formula	space group	functional	remark	static dielectric constant
Al4AsP3	P-43m	DFT (PBEsol)	doubtful	10.8